First-principles data

Formula; Space group; System; Functional; Remark; Result
F-terminated monoclinic HfO2(001) (7.6 bridging F/nm²); -; "surface Hf atom (bonded to 4 O and 2 F, and to F of the adsorbate; 0.9 Å below the adsorbate-free surface's top heavy atom) beside reacted MoF6 (split into F5Mo (on Hf and O) and F (on Hf)), coverage = 0.95/nm2"; PBEsol ΔSCF on r2SCAN+rVV10 geometries; "its lab check passed, but had no case like this; one of several forms of this termination; the surface is metastable, as it has a lower form; its calibration, in a metal, may not carry over; other products may be lower; less sure for a transition metal in a compound"; Hf 4f7/2 core ionization energy (relative to the vacuum level of the surface with no adsorbate, calibrated using one experimental peak) 22.84 eV
zinc–oxygen bond breaking in Zn(OH)(H2O)2–OGa(OH)2(H2O) on reaction with HCl in water (cluster model of an oxide of indium, gallium, zinc or tin, for example IGZO or ITO); -; via initial addition of the incoming ligand to the metal, 1 M etchant as a preformed complex, 3 added explicit waters; ωB97M-V/SMD//B3LYP-D4; "this method missed its lab check; the metal has fewer neighbors than in many solids, so may react far more easily than its film; the metal may hold too few waters; ωB97M-V's barriers on metals are below measured ones; forms with a further bridge, which can be much lower, were left out"; ΔG‡ at 25 °C (maximum rise in G from the reactants or any prior minimum) 20.7 kJ/mol
bare Pt(111); -; "surface Pt atom (bonded to 9 Pt, and to O of the adsorbate; level with the adsorbate-free surface's top heavy atom) beside intact adsorbed hexafluoroacetylacetone (enol), coverage 0.94 per nm²"; r2SCAN ΔSCF on r2SCAN+rVV10 geometries; its lab check passed, but had no case like this; "Pt 4f7/2 core-level binding energy relative to EF (calibrated against one experimental peak) 71.30 eV; Pt 4f7/2 CLS relative to the substrate component 0.23 eV; ΔBE_initial(Pt 4f7/2) vs. substrate peak 0.14 eV; final-state contribution to the Pt 4f7/2 core-level shift relative to the substrate peak 0.09 eV"
second transition state in the aqueous cleavage of the Al-O bond of AlF2(H2O)-OAl(OH)2(H2O) (a cluster model of Al2O3) by H2O2 (keeping its O-O bond); -; "3 further explicit waters, etchant at 1 mol/L, a path on which the metal first binds the new group; at this point: 2 H transfers"; B3LYP-D4/C-PCM; -; modulus of the imaginary frequency ωi 249 1/cm
p(2×1)-O/Mo(110) (0.5 ML, threefold hollow); -; "surface O atom (bonded to H and 2 Mo; donating an H bond to O; 0.5 Å above the adsorbate-free surface's top heavy atom) beside reacted 2,2,6,6-tetramethyl-3,5-heptanedione (enol) (split into C11H19O2 (on Mo) and H (on O)), coverage = 0.55/nm2"; r2SCAN ΔSCF on r2SCAN+rVV10 geometries; "its lab check passed, but had no case like this; other products may be lower"; O 1s core-level binding energy relative to EF (calibrated against one experimental peak) 531.29 eV
ordered Ga0.5Al0.5Sb; P-4m2, #115; bromine at the antimony position, alloy with an ordered atomic arrangement; DD-RSH-CAM; spin-orbit coupling matters here, and is left out; "(+2/0) defect level above the top of the valence band 0.76 eV; (+2/0) defect level below the bottom of the conduction band 0.40 eV"
the gas-phase protolysis MoO2F2 + HN(CH3)2 → MoO2(N(CH3)2)F + HF; -; -; transition-state theory with Eckart tunneling on CCSD(T)//ωB97X-D3(BJ); "the same calculation in ωB97M-V missed its lab check on rates; its basis overbinds saddles with such heavy atoms, so the barrier is probably too low"; "log10 of the bimolecular rate constant in cm³/(molecule·s) at 100 °C (high-pressure limit) -16.9; log10 of the bimolecular rate constant in cm³/(molecule·s) at 200 °C (high-pressure limit) -16.4; log10 of the bimolecular rate constant in cm³/(molecule·s) at 300 °C (high-pressure limit) -16.0; log10 of the bimolecular rate constant in cm³/(molecule·s) at 400 °C (high-pressure limit) -15.8"
hydrogen transfer from adsorbed CH3CH2CH2CH2 to the Si-terminated HfSi(210) surface (b < c < a setting) to form adsorbed CH3CH2CH2CH; -; -; harmonic transition-state theory on rev-vdW-DF2; this method missed its lab check on barriers; "log₁₀ of the forward rate constant kf (s⁻¹) at 200 °C 6.5; log₁₀ of the forward rate constant kf (s⁻¹) at 300 °C 7.7; log₁₀ of the forward rate constant kf (s⁻¹) at 400 °C 8.6; log10 of the site-normalized backward rate constant in s⁻¹ at unit coverages, 300 °C 3.5"
the gas-phase dissociation AlMe2(hmds)⁺ → AlMe(hmds) + CH3⁺; -; hmds: bis(trimethylsilyl)amido; ωB97M-V//ωB97X-D3(BJ); not checked against measurements; energy change on dissociation at 0 K 5.52 eV
AlAs (aluminum arsenide); F-43m, #216; As primary knock-on atom (PKA), 4-fold coordinated by Al, 144 atoms in the cell, 0 K, knock-on direction ≈3° from [-1-1-1] and 3° from an outward bond vector, Al atom 2.5 Å ahead and 0.1 Å off that line; r2SCAN molecular dynamics; -; "maximum displacement of the primary knock-on atom after a recoil of 6.91 eV 0.98 Å; maximum displacement of the primary knock-on atom after a recoil of 8.29 eV 1.07 Å; maximum displacement of the primary knock-on atom after a recoil of 9.95 eV 1.17 Å; maximum displacement of the primary knock-on atom after a recoil of 10.9 eV 1.23 Å; maximum displacement of the primary knock-on atom after a recoil of 11.9 eV 1.28 Å"
anatase titania; I4_1/amd, #141; nickel at the titanium position, charge +1, spin 1/2, about Cs symmetry, nucleus: Ti with 6 O at 1.93 to 1.98 Å, 5.55 Å from the atom with the most spin; r2SCAN on HSE06 geometries; a lower, rearranged state exists; spin density integrated over the atom's Voronoi cell -0.002 electrons
beta-Ga2O3; C2/m; Fe on Ga's site next to Ge on Ga's site, charge 0, spin 2, on the Ga site with 4 O at a mean 1.84 Å and the Ga site with 6 O at a mean 2.00 Å, about C1 symmetry, nucleus: O with 2 Ga at 1.79 to 1.90 Å and 1 Fe at 2.06 Å, 2.06 Å from the atom with the most spin; HSE06; -; "¹⁷O A-tensor eigenvalue of smallest magnitude -8.77 MHz; oxygen-17 hyperfine interaction tensor eigenvalue with the middle absolute value -10.7 MHz; ¹⁷O HFC principal value Aii (greatest in magnitude) -15.0 MHz; core spin-polarisation contribution to A_iso(¹⁷O) 1.25 MHz"
O dangling bond (backed by one Si) with added H near the interface of amorphous SiO2 on monolayer MoS2; -; a-SiO2 side of interface 2, d = 0.7 Å; HSE06+D3(BJ); "one site in one model; includes a wider rearrangement of the stack; a lower structure may be missing; this method missed its lab check"; "binding energy (positive if bound) relative to interstitial H 5.1 Å into the amorphous SiO2 (Fermi level at mid-gap of monolayer MoS2) 3.36 eV; binding energy (positive if bound) relative to interstitial H 5.1 Å into the amorphous SiO2 (Fermi level at the CBM of monolayer MoS2) 2.91 eV"
hydroxylated wurtzite ZnO(10-10) with 3.0 terminal OH, 3.0 bridging OH and 3.0 H2O per nm²; -; "C atom (in C4H10AlO; bonded to H, O and 2 C) of the adsorbed product of the step O-H* + AlMe2(OiPr) → O-AlMe(OiPr)* + CH4, coverage = 0.75/nm2"; HSE06 ΔSCF on r2SCAN+rVV10 geometries; "not checked against measurements; the product may have lower forms"; C 1s core-level shift (CLS) referenced to the C atom with H, O and 2 C neighbors in gas-phase Al(CH3)2(OiPr) -0.88 eV
Q³ α-cristobalite SiO2(101) surface (4.9 SiOH nm⁻²); -; band of the antisymmetric Hf-Cl stretch of Cl bonded to Hf (one mode per cell) at the reacting site before the step O-HfCl3* + iPrOH → O-HfCl2(OiPr)* + HCl (earlier: HfCl4 binds at O-H and loses Cl as HCl), 1.6 nm² supercell; PBEsol; "not checked against measurements; less sure, as it couples to atoms that were held; rough, from few k-points"; sum of the two in-plane components of the infrared intensity per cell 140 km/mol
the reaction W(CH3)6* + O* → W(CH2)(CH3)5* + OH* on W(110); -; -; rev-vdW-DF2; this method puts whole depositions too far uphill; ΔE_rxn (species adsorbed separately) -1.94 eV
N substituting for O near the a-Al2O3/a-In3GaZn2O8 interface; -; interface 1, depth 2.4 Å into a-In3GaZn2O8, CN(Ga) = 2, CN(Zn) = 1; HISS; "one site in one model; the glass itself may hold the carrier; includes a wider rearrangement of the stack; not converged with the cell's size; its depth differs with its charge; the same calculation in HSE06 missed its lab check"; (+5/0) charge transition level above the a-In3GaZn2O8 VBM 2.28 eV
initially bare Ge(100), with buckled dimers (p(2×2)), then modified (added F: 6.3 per nm²); -; recoil ejection of F from the surface, kick along the outward normal to the F atom, which has 1 F-Ge bond to the surface and is outermost, 1.28 nm² cell at 0 K, one trajectory after a recoil of 5.165 eV; r2SCAN molecular dynamics; -; "height gained by the fluorine atom after 7.84 fs 0.53 Å; height gained by the fluorine atom after 17.69 fs 1.06 Å; height gained by the fluorine atom after 30.83 fs 1.57 Å; height gained by the fluorine atom after 47.7 fs 2.08 Å; height gained by the fluorine atom after 67.21 fs 2.55 Å"
hexagonal lanthana; P-3m1, #164; yttrium-vacancy pair (Y_La–V_O), charge -1, spin 1/2, on the O site with 6 La at a mean 2.73 Å, about C1 symmetry, nucleus: La with 7 O at 2.35 to 2.83 Å, 3.84 Å from the atom with the most spin; DD-PBE0 on HSE06 geometries; "this charge is never the stable one; the defect's images may have set the spin's place; the isotropic part lacks core polarization"; "A_iso(¹³⁹La) -10.6 MHz; anisotropic HF constant b of ¹³⁹La (defined by A∥ = a + 2b) 3.96 MHz"
HF-induced splitting of AlCl2(H2O)-NHAl(OH)2(H2O) (AlN model cluster) at its Al–N bond with H3O⁺ as co-reactant under aqueous conditions; -; via initial addition of the incoming ligand to the metal, 1 M etchant as a preformed complex, 3 added explicit waters; r2SCAN-D4/SMD//B3LYP-D4; "this method missed its lab check; the metal has fewer neighbors than in many solids, so may react far more easily than its film; the metal may hold too few waters; ωB97M-V's barriers on metals are below measured ones; forms with a further bridge, which can be much lower, were left out"; "ΔG‡ at 25 °C (maximum rise in G from the reactants or any prior minimum) 56.5 kJ/mol; per-bond log10 TST rate (rate in s⁻¹) for 1 M preassociated etchant at T = 25 °C 2.9"
gas-phase reaction Sn(CH3O)Cl3 + CH3OH → Sn(CH3O)2Cl2 + HCl; -; -; ωB97M-V//ωB97X-D3(BJ); "this method missed its lab check on activation energies; the saddle lies below the separated products"; enthalpic barrier at 298 K from infinitely separated reactants along the singlet reaction path 39.8 kJ/mol
bare 4H-SiC(11-20); -; "C atom (bonded to H and 2 C, and to Si of the surface; one of 2 alike) of intact adsorbed aniline, coverage 0.93 per nm²"; PBEsol ΔSCF on r2SCAN+rVV10 geometries; -; "C 1s core ionization energy (relative to the vacuum level of the surface with no adsorbate, calibrated using one experimental peak) 289.57 eV; C 1s CLS relative to the substrate component 1.47 eV"
amorphous In-Ga-O with In:Ga = 2:1; -; "O atom (neighbours Ga at 1.84 Å (which has 5 O), In at 2.09 Å (4 O), In at 2.17 Å (5 O); 2.44 Å from the defect) at an O vacancy holding two H (charge 0; as two H on metals; the missing O was bonded to 2 In and 1 Ga; nearest metals Ga at 1.9 Å, In at 2.0 Å, In at 2.1 Å, In at 3.4 Å and In at 3.8 Å)"; r2SCAN; "not checked against measurements; a learned potential made the glass; the structure isn't a minimum in HSE06; includes a lasting rearrangement of the glass; with the core hole its sign may differ"; "O 1s binding energy shift without final-state effects, relative to the O average in the defect-free film -0.21 eV; initial-state O 1s core-level shift (CLS) from the same atom's binding energy in the pristine structure -0.78 eV"
reaction ZrBr* + H* → Zr* + HBr* on Si-terminated ZrSi2(021) (axes c < a < b); -; -; harmonic transition-state theory on rev-vdW-DF2; "this method missed its lab check on barriers; the path's real top is probably higher; probably too high; only an estimate, as no saddle converged"; "log10 of the forward rate constant in s⁻¹ at 200 °C, per site at unit coverages -14.3; log10 of the forward rate constant in s⁻¹ at 300 °C, per site at unit coverages -9.3; log10 of the forward rate constant in s⁻¹ at 400 °C, per site at unit coverages -5.8"
amorphous In-Ga-O with In:Ga = 1:1; -; "O atom (bonded to 2 In and 1 Ga; 2.90 Å from the defect) at interstitial H (charge -1; as H on metal; nearest metals In at 1.8 Å, In at 2.1 Å, Ga at 2.7 Å, In at 3.2 Å and Ga at 3.4 Å)"; LAK on r2SCAN geometries; "such values missed their lab check; a learned potential made the glass; usually not the lowest form at this charge; includes a lasting rearrangement of the glass"; nuclear quadrupole coupling constant C_Q of ¹⁷O 4.52 MHz
InGaZnO4; P2/m; W on In's site, Ga and Zn ordered in rows, charge +1, spin 1, on the In site with 6 O at a mean 2.19 Å, about C2h symmetry, nucleus: In with 6 O at 2.14 to 2.24 Å, 3.33 Å from the atom with the most spin, mean of 4 alike; r2SCAN on HSE06 geometries; sensitive to the k-mesh; "indium-115 quadrupole coupling constant eQV_zz/h 146 MHz; spin density integrated over the atom's Voronoi cell 0.021 electrons"
net deposition reaction 5 Mo(C6H6)2(gas) + 3 SiH4(gas) = Mo5Si3(solid) + 10 C6H6(gas) + 6 H2(gas); -; -; RPBE//rev-vdW-DF2; this method missed its lab check, putting depositions too far uphill; "ΔE_rxn (electronic) -12.23 eV; ΔG at 200 °C with each gas at 1 bar -17.61 eV; ΔG at 300 °C with each gas at 1 bar -18.70 eV; ΔG at 400 °C with each gas at 1 bar -19.79 eV"
orthorhombic Pmc2₁ MgZnO2 with Cl at 1.3×10²¹ cm⁻³ on 3.12% of O sites; -; ordered alloy, periodic array of neutral dopants, site beside 2 Mg and 2 Zn, at the undoped r2SCAN lattice, site symmetry m, no spin-orbit coupling; LAK on r2SCAN geometries; "not checked against measurements; another form is close in energy, and other methods may prefer it"; "ratio of doped to pristine band group velocity at the Fermi level, with supercell folding corrected for 0.99; retained spectral weight (unfolded band, Fermi surface) 98 %; Cl contribution to the band at the Fermi level 1.6 %; contribution of the replaced host atom to the band at the Fermi surface before doping 2.0 %"
gaseous CoCp(NCMe); -; name: (acetonitrile)(cyclopentadienyl)cobalt; binary-encounter-Bethe (BEB) theory on Hartree-Fock orbitals with an ωB97M-V threshold; "not checked against measurements; a ground state's spin is unsure"; "electron-impact total ionization cross section (TICS) at 8 eV 0.0749 Å²; electron-impact total ionization cross section (TICS) at 10 eV 0.787 Å²; electron-impact total ionization cross section (TICS) at 12 eV 1.70 Å²; electron-impact total ionization cross section (TICS) at 15 eV 3.17 Å²; electron-impact total ionization cross section (TICS) at 20 eV 6.59 Å²; electron-impact total ionization cross section (TICS) at 30 eV 12.2 Å²"
c-indium(III) oxide; -; titanium-vacancy pair (Ti_In–V_In), first In site 6-coordinate by O, mean 2.18 Å, second In site 6-coordinate by O, mean 2.19 Å, spin-only moments 1 μB (charge -1) and 0 μB (charge -2), charge -1 in a higher-lying local minimum; HISS; "one charge is never the lowest (negative U); the host also self-traps holes; such barriers missed their lab check, and real ones can be far lower"; Eb (Marcus), hole capture, q = -2 0.10 eV
Hhfac* → hfac* + H* on the Ir(100) surface; -; Hhfac: hexafluoroacetylacetone (enol), hfac: hexafluoroacetylacetonate; rev-vdW-DF2; -; "d(O–H) at the transition state for the bond being cleaved 1.33 Å; imaginary frequency of the transition state (magnitude, rigid slab) 1386 1/cm; transition-state net Bader charge of the adsorbate -0.81 e; zero-point energy correction to the forward activation energy -0.19 eV"
amorphous oxide with a metal composition of In:Ga:Zn = 4:1:1; -; "O atom (neighbours In at 2.14 Å (which has 5 O), In at 2.20 Å (6 O), In at 2.26 Å (6 O), In at 2.27 Å (5 O); 3.6 Å from the defect) at an O vacancy (charge +2; the missing O was bonded to 3 In; nearest metals In at 2.3 Å, In at 2.4 Å, In at 2.8 Å, In at 3.6 Å and In at 3.6 Å)"; LAK with a full core hole on r2SCAN geometries; "such values missed their lab check; a learned potential made the glass; includes a lasting rearrangement of the glass"; "defect-induced shift of the same atom's O K-edge onset -0.53 eV; centre-of-gravity shift of the O K-edge absorption spectrum with respect to the same atom in the defect-free cell -0.19 eV"